When TiNi2CuAl2 in Amm2 is calculated with PBEsol, the bulk modulus is 160 GPa.
We ran r2SCAN on Sn4Ge11Si in P3m1 and found that its density of states within about 0.4 eV of the Fermi level is 0.129 states/eV per atom.
We ran PBEsol on SnFrBr$_{3}$ in Pm$\bar{3}$m and found that its elastic constant C44 is 5.16 GPa and its Poisson's ratio (Hill average) is 0.312.
We ran HSE06 on Ba2TaO4 in I4/mmm and found that its density of states within about 0.4 eV of the Fermi level is 0.264 states/eV per atom.
We ran r²SCAN+rVV10 on S substituting for O (next to 2 Nb and 1 V) in VNbO4 in P2/c (1 in 16) (remark: doubtful) and found that its theoretical widest gap near the Fermi level is 0.753 eV.
When AlCr$_{4}$ in I4/m is calculated with PET-OMat-S (machine-learned potential) (remark: without LO-TO splitting), the highest zone-center phonon frequency is 387 cm-1.
We ran PBEsol+DMFT on Ga$_{8}$NiCo$_{3}$Ba$_{4}$ in Cm and found that its largest lasting moment of a d shell in the paramagnet is 0.280 μB, its largest instantaneous moment of a d shell is 1.403 μB and its mass enhancement of the quasiparticles is 1.281.
When a film, in (001) orientation, of InZn$_{2}$La (approximately 8 Å thick, indexed in the ordered unit cell, with Al on the outermost In sites) is calculated with PBEsol, the mean distance to the nearest neighbour is 2.735 Å, the height between the outermost atoms is 4.663 Å and the distance from a replaced site to the nearest atom of the rest of the film is 2.635 Å.
We ran PBEsol on $\mathrm{Sn_{Si}}$ (site 2 of 2) in Ge$_{9}$Si$_{2}$C in P3m1 (substitution level 1/6) and found that its density of states within about 0.4 eV of the Fermi level is 0.127 states/eV per atom.
We ran LDA on $\mathrm{Ir_{Al}}$ in NiAs-type aluminum phosphide (with 6.25% iridium) and found that its density of states within about 0.4 eV of the Fermi level is 0.156 states/eV per atom.
We ran rev-vdW-DF2 on a two-dimensional (2D) nanosheet of Ni$_{3}$MgF$_{8}$ in R$\bar{3}$m (1L nanosheet) and found that its electron affinity is 6.00 eV.
We ran r²SCAN+rVV10 on NbTiK$_{2}$O$_{6}$ in P4mm and found that its density of states within about 0.4 eV of the Fermi level is 0.336 states/eV per atom, its spin polarisation near the Fermi level is -64.11 % and its largest spin moment on one atom is 0.340 μB.
When $\mathrm{H_{O}}$ (next to 2 Cu) in CuBa$_{2}$O$_{3}$ in Immm (substitution level 1/15) is calculated with r2SCAN, the lattice constant a is 3.790 Å, the lattice constant b is 4.164 Å, the lattice constant c is 12.98 Å, the mean distance from the doped site to its 2 nearest neighbours is 2.022 Å and the change in volume per atom is 0.300 %.
We ran PBEsol+SOC on CoRuMnV in F$\bar{4}$3m and found that its net magnetic moment is 1.19 μB/atom.
When TaBaO$_{3}$ in Pm$\bar{3}$m is calculated with PBEsol, the volume is 13.5 Å³/atom.
When the VZrHfN$_{3}$ (010) surface in Imm2 (t$_{film}$ = 6.7 Å) is calculated with HSE06 (remark: doubtful: it includes the strain energy of another functional's geometry), the surface energy is 1.58 J/m2.
We ran HSEsol on SnZn$_{2}$Pd$_{4}$Ge in P4/mmm and found that its density of states within about 0.4 eV of the Fermi level is 0.305 states/eV per atom.
When In$_{2}$ScYN$_{4}$ in P2$_{1}$/m is calculated with HSE06, the lattice constant a is 5.677 Å, the lattice constant b is 3.312 Å, the lattice constant c is 10.95 Å, the density is 6.860 g/cm³, the mean distance to the nearest neighbour is 2.296 Å and the β of the conventional cell is 99.36 °.
We ran HISS on a (10-11) film of Ta5Nb2Ni6 (about 8 Å thick (on the ordered crystal's own axes), with V for the outermost Nb) and found that its work function is 4.51 eV.
We ran HSE06 on the InSbTe$_{2}$ (10$\bar{1}$0) surface in R$\bar{3}$m (t$_{film}$ = 3.8 Å) and found that its work function is 4.84 eV.
When CrCu$_{4}$Se$_{4}$ in I$\bar{4}$2m is calculated with r2SCAN, the lattice constant a is 5.578 Å and the lattice constant c is 11.24 Å.
We ran LDA on a sheet of ZrBrCl in P21/m (2 layers) (remark: doubtful) and found that its mean electron effective mass is 0.50 m_e.
We ran LDA on the (100) surface of SrCuSeF in P4/nmm (8.0 Å film) and found that its electron affinity is 3.00 eV.
When $\mathrm{V_{Sn}}$[0] in Sn$_{2}$Cs$_{2}$O$_{3}$ in R$\bar{3}$m (periodic cell with 28 atoms) is calculated with DD-RSH-CAM, the theoretical widest gap near the Fermi level is 2.300 eV.
We ran PBEsol on Cr$_{2}$MnGeS$_{6}$ in R3 and found that its density of states within about 0.4 eV of the Fermi level is 0.460 states/eV per atom, its spin polarisation near the Fermi level is -58.91 % and its largest spin moment on one atom is 2.457 μB.
We ran PBEsol on Ga$_{2}$Au in I4/mmm (at a (001) biaxial strain of -1%) and found that its lattice constant a is 4.258 Å and its lattice constant c is 6.235 Å.
When $\mathrm{Se_{Te}}$ in Cd$_{2}$Mg$_{2}$S$_{3}$Te in P3m1 (substitution level 1/4) is calculated with HSE06, the theoretical widest gap near the Fermi level is 1.300 eV and the theoretical gap between filled and empty levels is 1.300 eV.
We ran HSE06 on Zn$_{2}$CaCs$_{2}$Se$_{3}$S in Cm and found that its theoretical band gap is 2.95 eV.
We ran LDA on Pd$_{4}$Zr$_{3}$Sb$_{4}$ in I$\bar{4}$2m and found that its theoretical band gap is 0.69 eV.
We ran vdW-DF2 on $\mathrm{B_{C}}$ (site 1 of 3) in Y$_{4}$C$_{5}$ in Pbam (substitution level 1/20) (remark: doubtful: it includes the strain energy of another functional's geometry) and found that its substitution energy is 1.10 eV.
When Rh$_{4}$Ti$_{4}$As$_{3}$P in P$\bar{4}$3m is calculated with vdW-DF3-opt2, the hole mass (harmonic mean over directions) is 0.590 m_e and the energy of mixing from TiRhAs and TiRhP in the F-43m structure is 3.435 meV/atom.
When $\mathrm{V_{Pd}}$[0] (site 2 of 4) in Ag$_{2}$Pd$_{9}$Mo in P4/mmm (24-atom supercell, referenced to the pure elements) is calculated with HSE06 (remark: doubtful: it includes the strain energy of another functional's geometry), the formation energy is 1.09 eV.